Within HISS, Pb substituting for As (5-fold site) in LaIrPdAs2 in P4/nmm (1 in 16) (remark: doubtful: the differences between the cells may be largely numerical noise or rounding) is found to have an electronic density of states near the Fermi level (within about 0.4 eV) of 0.310 states/eV per atom.
double perovskite Sr2CoMoO6 in I4/m was studied in r2SCAN+rVV10, where its electronic density of states near the Fermi level (within about 0.4 eV) equals 0.188 states/eV per atom, its spin polarisation near the Fermi level equals -97.19 % and its maximum spin magnetic moment on a single atom equals 2.690 μB.
Within PBEsol, Ru2O5 in C2/c is found to have an electronic density of states near the Fermi level (within about 0.4 eV) of 0.623 states/eV per atom.
Mg3In2Sn3 in P-1 was studied in AM05, where its electronic density of states near the Fermi level (within about 0.4 eV) equals 0.414 states/eV per atom.
Within r2SCAN+rVV10, TiNbRh6In4 in I4/mmm is found to have an electronic density of states near the Fermi level (within about 0.4 eV) of 0.671 states/eV per atom.
The neutral Nb vacancy in Nb2PtSi2 in P4/mbm (simulation box of 30 atoms) was studied in r2SCAN, where its electronic density of states near the Fermi level (within about 0.4 eV) equals 0.470 states/eV per atom.
Within PBEsol, TiRhAs in P31m is found to have an electronic density of states near the Fermi level (within about 0.4 eV) of 0.727 states/eV per atom.
Within r2SCAN+rVV10, the neutral Co vacancy (site 2 of 3) in IrCo5Al2 in Amm2 (simulation box of 32 atoms) (remark: doubtful: the cells may differ in a second way, such as a distortion that only some of them made, so their differences needn't come from the stated change) is found to have an electronic density of states near the Fermi level (within about 0.4 eV) of 0.664 states/eV per atom, a spin polarisation near the Fermi level of -54.19 %, a total spin moment per cell of 32.72 μB and a maximum spin magnetic moment on a single atom of 2.137 μB.
Within PBEsol, a neutral Ru-on-Ti antisite defect (site 1 of 4) in Ti4RuNi3Si4 in Pm (simulation box of 24 atoms) is found to have an electronic density of states near the Fermi level (within about 0.4 eV) of 0.670 states/eV per atom.
Within HSE06, substitutional Zn on the Ga site in FeNiGa2 in P4/mmm (on 1 of 16 sublattice sites) is found to have an electronic density of states near the Fermi level (within about 0.4 eV) of 0.178 states/eV per atom.
Within r2SCAN, V6Zn2N in P4/mmm is found to have an electronic density of states near the Fermi level (within about 0.4 eV) of 0.826 states/eV per atom.
Within PBEsol, substitutional Co on the Ru site in RuNi3Al4 in Cmmm (on 1 of 4 sublattice sites) is found to have an electronic density of states near the Fermi level (within about 0.4 eV) of 0.490 states/eV per atom.